Simulation summary

the reaction AlH3Cl* + ZrCl3* → ZrHCl3* + AlH2Cl* on Al-terminated D023-ZrAl3(110)
functional: harmonic transition-state theory on r²SCAN+rVV10//rev-vdW-DF2
remark: the same calculation in rev-vdW-DF2 missed its lab check on barriers
log10 of the site-normalized forward rate constant in s⁻¹ at unit coverages, 200 °C: 12.9
log10 of the site-normalized forward rate constant in s⁻¹ at unit coverages, 300 °C: 13.0
log10 of the site-normalized forward rate constant in s⁻¹ at unit coverages, 400 °C: 13.0
log₁₀(k_−1/s⁻¹), reverse step, per site with θ = 1 for each reacting adsorbate, T = 300 °C: 5.0

SiH₂Cl₂* scission to SiHCl₂* + H* on Si-terminated IrSi (011) (axis convention b < a < c) precovered by 10.2 F nm⁻², slab cell with a surface area of 1.57 nm²
functional: harmonic transition-state theory on optB88-vdW//rev-vdW-DF2
remark: the same calculation in rev-vdW-DF2 missed its lab check on clean surfaces' barriers; the surface itself rearranges; the layer rearranges into a lower form than its reference; an adsorbed state may be short-lived; it may split as it lands; the layer has a lower arrangement that the search missed; counts from the reactant's rearranged layer; the search may have missed a lower arrangement of the layer; may include a further rebuilding of the surface
log10 of the forward rate constant in s⁻¹ at 200 °C: 6.6
log10 of the forward rate constant in s⁻¹ at 300 °C: 7.6
log10 of the forward rate constant in s⁻¹ at 400 °C: 8.3

the reaction Si3H8* → SiH3SiH2* + SiH3* on Ru/Si-terminated CsCl-type RuSi(110) precovered with 3.1 PF3 per nm², 0.97 nm² cell
functional: harmonic transition-state theory on rev-vdW-DF2
remark: this method missed its lab check on clean surfaces' barriers; an adsorbate has partly split; it may split as it lands; the saddle has no imaginary mode on a rigid slab; the barrier may be too low, as DFT didn't follow the whole path
log10 of the forward rate constant in s⁻¹ at 200 °C: 1.3
log10 of the forward rate constant in s⁻¹ at 300 °C: 3.2
log10 of the forward rate constant in s⁻¹ at 400 °C: 4.6

reaction SiH3CH3* → CH3* + SiH3* on Si-terminated tetragonal MoSi2(112) precovered with 3.6 (Cp) per nm², slab cell with a surface area of 1.65 nm²
functional: harmonic transition-state theory on rev-vdW-DF2
remark: this method missed its lab check on clean surfaces' barriers; the barrier may be too high, as the path starts above the reactants' lowest state; the layer rearranges into a higher form than its reference, and a lower one may exist; the search may have missed a lower arrangement of the layer
log10 of the forward rate constant in s⁻¹ at 200 °C: -15.2
log10 of the forward rate constant in s⁻¹ at 300 °C: -10.7
log10 of the forward rate constant in s⁻¹ at 400 °C: -7.4
log10 of the reactive sticking probability at 300 °C, assuming no blocking by the layer: -23.5

reaction NbCp2* + H* → Nb(Cp)* + CpH* on Si-terminated NbSi2(10-12)
functional: harmonic transition-state theory on optB88-vdW//rev-vdW-DF2
remark: the same calculation in rev-vdW-DF2 missed its lab check on barriers; an adsorbate's ring lies on the surface, and has nearly left its metal; a lower path, on which other bonds change too, may exist; the barrier may be far too high, as the path may not begin at the reactant's lowest pose; the path's real top is probably higher; only an estimate, as no saddle converged
log10 of the site-normalized forward rate constant in s⁻¹ at unit coverages, 200 °C: -2.8
log10 of the site-normalized forward rate constant in s⁻¹ at unit coverages, 300 °C: 0.0
log10 of the site-normalized forward rate constant in s⁻¹ at unit coverages, 400 °C: 2.0

reaction Pt(CH3)2(cod)* → Pt(CH3)(cod)* + CH3* on Pt(111), cod: 1,5-cyclooctadiene
functional: harmonic transition-state theory on r²SCAN+rVV10//rev-vdW-DF2
remark: the same calculation in rev-vdW-DF2 missed its lab check on barriers; it probably has a faster way to split
log10 of the forward rate constant in s⁻¹ at 200 °C: 7.6
log10 of the forward rate constant in s⁻¹ at 300 °C: 8.6
log10 of the forward rate constant in s⁻¹ at 400 °C: 9.3
log₁₀(k_−1/s⁻¹), reverse step, per site with θ = 1 for each reacting adsorbate, T = 300 °C: 1.9
log10 of the reactive sticking probability at 300 °C: 0.0

the reaction SiH2CH2CHCH2* → SiHCH2CHCH2* + H* on Ni/Si-terminated NiSi(010) (axes b < a < c)
functional: harmonic transition-state theory on r²SCAN+rVV10//rev-vdW-DF2
remark: the same calculation in rev-vdW-DF2 missed its lab check on barriers
log10 of the forward rate constant in s⁻¹ at 200 °C: 11.2
log10 of the forward rate constant in s⁻¹ at 300 °C: 11.6
log10 of the forward rate constant in s⁻¹ at 400 °C: 11.9
log₁₀(k_−1/s⁻¹), reverse step, per site with θ = 1 for each reacting adsorbate, T = 300 °C: 8.6

elementary step SiBr₃I* + * → SiBr₂I* + Br* on Mo₅Si₃(110) with Si termination
functional: harmonic transition-state theory on r²SCAN+rVV10//rev-vdW-DF2
remark: the same calculation in rev-vdW-DF2 missed its lab check on barriers; DFT didn't follow the whole path
log10 of the forward rate constant in s⁻¹ at 200 °C: 10.6
log10 of the forward rate constant in s⁻¹ at 300 °C: 11.0
log10 of the forward rate constant in s⁻¹ at 400 °C: 11.2
log₁₀(k_−1/s⁻¹), reverse step, per site with θ = 1 for each reacting adsorbate, T = 300 °C: -4.2
log10 of the reactive sticking probability at 300 °C: -0.2

reaction Si2H6* → 2 SiH3* on Ir(111) precovered with 2.5 Me-amd per nm², 1.61 nm² cell, Me-amd: N,N'-dimethylacetamidinate
functional: harmonic transition-state theory on rev-vdW-DF2
remark: this method missed its lab check on clean surfaces' barriers; it may split as it lands; the path may rise further; only an estimate, as no saddle converged
log10 of the forward rate constant in s⁻¹ at 200 °C: 5.1
log10 of the forward rate constant in s⁻¹ at 300 °C: 6.1
log10 of the forward rate constant in s⁻¹ at 400 °C: 6.8

the reaction Sc(MeCp)3* → Sc(MeCp)2* + (MeCp)* on Al/Sc-terminated Al3Sc(111) precovered with 6.9 H per nm², 2.03 nm² cell
functional: harmonic transition-state theory on r²SCAN+rVV10//rev-vdW-DF2
remark: the same calculation in rev-vdW-DF2 missed its lab check on clean surfaces' barriers; the surface itself rearranges; the barrier may be too high, as the path starts above the reactants' lowest state; the search may have missed a lower arrangement of the layer; no saddle was found on the path; may be too fast, as any rise to the separated fragments isn't counted
log10 of the forward rate constant in s⁻¹ at 200 °C: 7.5
log10 of the forward rate constant in s⁻¹ at 300 °C: 8.6
log10 of the forward rate constant in s⁻¹ at 400 °C: 9.3

acac dissociation from adsorbed Al(acac)(CH₃) to Al(CH₃)* + acac* on Mo(111), acac: acetylacetonate
functional: harmonic transition-state theory on RPBE//rev-vdW-DF2
log10 of the forward rate constant in s⁻¹ at 200 °C: -0.9
log10 of the forward rate constant in s⁻¹ at 300 °C: 1.8
log10 of the forward rate constant in s⁻¹ at 400 °C: 3.7
log₁₀(k_−1/s⁻¹), reverse step, per site with θ = 1 for each reacting adsorbate, T = 300 °C: 2.9

Al(N(CH₃)₂)3 → Al(N(CH₃)₂)2 + N(CH₃)₂ (all species adsorbed, RuAl(110), Al/Ru termination)
functional: harmonic transition-state theory on RPBE//rev-vdW-DF2
log10 of the forward rate constant in s⁻¹ at 200 °C: 8.9
log10 of the forward rate constant in s⁻¹ at 300 °C: 9.7
log10 of the forward rate constant in s⁻¹ at 400 °C: 10.3
log₁₀(k_−1/s⁻¹), reverse step, per site with θ = 1 for each reacting adsorbate, T = 300 °C: 11.2
log10 of the reactive sticking probability at 300 °C: -5.0

reaction CoCp(CO)2* → Co(cyclo[CCHCHCHCH])(CO)2* + H* on Si-terminated CoSi2(111) precovered with 2.0 (Cp) per nm², slab cell with a surface area of 1.49 nm²
functional: harmonic transition-state theory on RPBE//rev-vdW-DF2
remark: the layer rearranges into a higher form than its reference, and a lower one may exist; the search may have missed a lower arrangement of the layer; may be too fast, as any rise to the separated fragments isn't counted; the reactant is unbound in this method, so this means little
log10 of the forward rate constant in s⁻¹ at 200 °C: 2.5
log10 of the forward rate constant in s⁻¹ at 300 °C: 4.3
log10 of the forward rate constant in s⁻¹ at 400 °C: 5.5

reaction Al(CH3CH(CH2)CH3)3* → Al(CH3CH(CH2)CH3)2* + CH3CH(CH2)CH3* on Al/Ni-terminated NiAl(110) precovered with 1.2 iPr-dad per nm², 1.64 nm² cell, iPr-dad: 1,4-diisopropyl-1,4-diazabutadiene
functional: harmonic transition-state theory on optB88-vdW//rev-vdW-DF2
remark: the same calculation in rev-vdW-DF2 missed its lab check on clean surfaces' barriers; may be too fast, as any rise to the separated fragments isn't counted
log10 of the forward rate constant in s⁻¹ at 200 °C: 7.3
log10 of the forward rate constant in s⁻¹ at 300 °C: 7.9
log10 of the forward rate constant in s⁻¹ at 400 °C: 8.3

bond scission of adsorbed CH₃CH₂CH that gives CH₃CH₂C* and H* on rhodium (100)
functional: harmonic transition-state theory on r²SCAN+rVV10//rev-vdW-DF2
remark: the same calculation in rev-vdW-DF2 missed its lab check on barriers
log10 of the forward rate constant in s⁻¹ at 200 °C: 13.0
log10 of the forward rate constant in s⁻¹ at 300 °C: 13.0
log10 of the forward rate constant in s⁻¹ at 400 °C: 13.0
log₁₀(k_−1/s⁻¹), reverse step, per site with θ = 1 for each reacting adsorbate, T = 300 °C: 4.9

elementary step AlCl₂I* + * → AlClI* + Cl* on Ni₂Al₃(10-11) with Al termination
functional: harmonic transition-state theory on optB88-vdW//rev-vdW-DF2
remark: the same calculation in rev-vdW-DF2 missed its lab check on barriers
log10 of the forward rate constant in s⁻¹ at 200 °C: 9.1
log10 of the forward rate constant in s⁻¹ at 300 °C: 9.8
log10 of the forward rate constant in s⁻¹ at 400 °C: 10.3
log₁₀(k_−1/s⁻¹), reverse step, per site with θ = 1 for each reacting adsorbate, T = 300 °C: 9.7
log10 of the reactive sticking probability at 300 °C: 0.0

SiH₃CH₃* dissociation to CH₃* and SiH₃* on the Si-terminated NiSi₂(111) surface at a precoverage of 9.5 Cl nm⁻², slab cell with a surface area of 1.15 nm²
functional: harmonic transition-state theory on r²SCAN+rVV10//rev-vdW-DF2
remark: the same calculation in rev-vdW-DF2 missed its lab check on clean surfaces' barriers; the surface itself rearranges; the barrier may be too high, as the path starts above the reactants' lowest state; the layer rearranges into a higher form than its reference, and a lower one may exist
log10 of the forward rate constant in s⁻¹ at 200 °C: -24.6
log10 of the forward rate constant in s⁻¹ at 300 °C: -18.4
log10 of the forward rate constant in s⁻¹ at 400 °C: -14.1

CH₂C(CH₂)N* dissociation into CH₂CN* and CH₂* on the Hf/N-terminated HfN(100) surface
functional: harmonic transition-state theory on r²SCAN+rVV10//rev-vdW-DF2
remark: the same calculation in rev-vdW-DF2 missed its lab check on barriers
log10 of the forward rate constant in s⁻¹ at 200 °C: -1.8
log10 of the forward rate constant in s⁻¹ at 300 °C: 1.0
log10 of the forward rate constant in s⁻¹ at 400 °C: 2.9
log₁₀(k_−1/s⁻¹), reverse step, per site with θ = 1 for each reacting adsorbate, T = 300 °C: 4.3

reaction HMe-amd* → Me-amd* + H* on Co(0001), HMe-amd: N,N'-dimethylacetamidine, Me-amd: N,N'-dimethylacetamidinate
functional: harmonic transition-state theory on rev-vdW-DF2
remark: this method missed its lab check on barriers
log10 of the forward rate constant in s⁻¹ at 200 °C: 10.0
log10 of the forward rate constant in s⁻¹ at 300 °C: 10.7
log10 of the forward rate constant in s⁻¹ at 400 °C: 11.2
log₁₀(k_−1/s⁻¹), reverse step, per site with θ = 1 for each reacting adsorbate, T = 300 °C: 5.2
log10 of the reactive sticking probability at 300 °C: 0.0

TiF₄(ads) → TiF₃(ads) + F(ads) on Al-terminated Al₃Ti(110), CH₃CH(CH₂)CH₃-precovered at 3.6 nm⁻², slab cell with a surface area of 1.4 nm²
functional: harmonic transition-state theory on rev-vdW-DF2
remark: this method missed its lab check on clean surfaces' barriers; the saddle has no imaginary mode on a rigid slab; the layer rearranges into a higher form than its reference, and a lower one may exist; may be too fast, as any rise to the separated fragments isn't counted
log10 of the forward rate constant in s⁻¹ at 200 °C: 4.1
log10 of the forward rate constant in s⁻¹ at 300 °C: 5.7
log10 of the forward rate constant in s⁻¹ at 400 °C: 6.8
log10 of the reactive sticking probability at 300 °C, assuming no blocking by the layer: -0.4

TiSi₂(111) surface reaction Si₃H₈* → SiH₃SiHSiH₃* + H* (C54 structure, Si-terminated slab, 15.4 at./nm² of preadsorbed F), slab cell with a surface area of 1.36 nm²
functional: harmonic transition-state theory on optB88-vdW//rev-vdW-DF2
remark: the same calculation in rev-vdW-DF2 missed its lab check on clean surfaces' barriers; the surface itself rearranges; the layer rearranges into a lower form than its reference; an adsorbed state may be short-lived; it may split as it lands; the layer has a lower arrangement that the search missed; counts from the reactant's rearranged layer; the top may be too high, as its layer is in a higher form than the reactant's; may include a further rebuilding of the surface
log10 of the forward rate constant in s⁻¹ at 200 °C: -12.1
log10 of the forward rate constant in s⁻¹ at 300 °C: -7.9
log10 of the forward rate constant in s⁻¹ at 400 °C: -5.0

surface reaction AlI₃* → AlI₂* + I* on RhAl (110), Al/Rh-terminated, carrying 4.9 I per nm² beforehand, slab cell with a surface area of 1.01 nm²
functional: harmonic transition-state theory on rev-vdW-DF2
remark: this method missed its lab check on clean surfaces' barriers; an adsorbed state may be short-lived; the barrier may be too high, as the path starts above the reactants' lowest state; no saddle, and the path may rise further; may be too fast, as any rise to the separated fragments isn't counted
log10 of the forward rate constant in s⁻¹ at 200 °C: 8.5
log10 of the forward rate constant in s⁻¹ at 300 °C: 9.2
log10 of the forward rate constant in s⁻¹ at 400 °C: 9.7

decomposition CH₃OH* → CH₃* + OH* at 1.3 (Cp) nm⁻² precoverage on Ru(0001), slab cell with a surface area of 1.59 nm²
functional: harmonic transition-state theory on RPBE//rev-vdW-DF2
remark: a structure isn't fully relaxed; a lower path, on which other bonds change too, may exist
log10 of the forward rate constant in s⁻¹ at 200 °C: -0.3
log10 of the forward rate constant in s⁻¹ at 300 °C: 2.3
log10 of the forward rate constant in s⁻¹ at 400 °C: 4.1
log₁₀(k_−1/s⁻¹), reverse step, per site with θ = 1 for each reacting adsorbate, T = 300 °C: -3.7
log10 of the reactive sticking probability at 300 °C, assuming no blocking by the layer: -14.5

SiCl₄* dissociation to SiCl₃* + Cl* over Si-precovered, Si-terminated tetragonal WSi₂(112) (14.5 adatoms/nm²), slab cell with a surface area of 1.24 nm²
functional: harmonic transition-state theory on optB88-vdW//rev-vdW-DF2
remark: the same calculation in rev-vdW-DF2 missed its lab check on clean surfaces' barriers; an adsorbed state may be short-lived; the search may have missed a lower arrangement of the layer; the saddle is mainly another motion than the bond's breaking
log10 of the forward rate constant in s⁻¹ at 200 °C: 7.6
log10 of the forward rate constant in s⁻¹ at 300 °C: 8.4
log10 of the forward rate constant in s⁻¹ at 400 °C: 9.0

the reaction HI* + O* → OH* + I* on Si-terminated HfSi(210) (axes b < c < a)
functional: harmonic transition-state theory on r²SCAN+rVV10//rev-vdW-DF2
remark: the same calculation in rev-vdW-DF2 missed its lab check on barriers
log10 of the site-normalized forward rate constant in s⁻¹ at unit coverages, 200 °C: 9.8
log10 of the site-normalized forward rate constant in s⁻¹ at unit coverages, 300 °C: 10.3
log10 of the site-normalized forward rate constant in s⁻¹ at unit coverages, 400 °C: 10.7
log₁₀(k_−1/s⁻¹), reverse step, per site with θ = 1 for each reacting adsorbate, T = 300 °C: 4.9

the reaction TaH(NH2)Cp2* → TaHCp2* + NH2* on N-terminated ε-TaN(10-11)
functional: harmonic transition-state theory on rev-vdW-DF2
remark: this method missed its lab check on barriers; an adsorbate's ring lies on the surface, and has nearly left its metal
log10 of the forward rate constant in s⁻¹ at 200 °C: 2.5
log10 of the forward rate constant in s⁻¹ at 300 °C: 4.5
log10 of the forward rate constant in s⁻¹ at 400 °C: 6.0
log₁₀(k_−1/s⁻¹), reverse step, per site with θ = 1 for each reacting adsorbate, T = 300 °C: -6.9

the reaction Ni(CH2CHCH2)2* → Ni(CH2CHCH2)(CH2CCH2)* + H* on Ni-terminated δ-Ni2Si(100) (axes b < a < c) precovered with 13.4 Si per nm², 1.05 nm² cell
functional: harmonic transition-state theory on RPBE//rev-vdW-DF2
remark: the surface itself rearranges; the barrier may be far too high, as the path may not begin at the reactant's lowest pose; DFT didn't follow the whole path; may be too fast, as any rise to the separated fragments isn't counted
log10 of the forward rate constant in s⁻¹ at 200 °C: -8.0
log10 of the forward rate constant in s⁻¹ at 300 °C: -4.5
log10 of the forward rate constant in s⁻¹ at 400 °C: -2.0

the reaction Cu(CH3)* + H* → Cu* + CH4* on Al/Cu-terminated θ-CuAl2(101)
functional: harmonic transition-state theory on optB88-vdW//rev-vdW-DF2
remark: the same calculation in rev-vdW-DF2 missed its lab check on barriers
log10 of the site-normalized forward rate constant in s⁻¹ at unit coverages, 200 °C: 1.1
log10 of the site-normalized forward rate constant in s⁻¹ at unit coverages, 300 °C: 3.3
log10 of the site-normalized forward rate constant in s⁻¹ at unit coverages, 400 °C: 4.9
log₁₀(k_−1/s⁻¹), reverse step, per site with θ = 1 for each reacting adsorbate, T = 300 °C: -2.5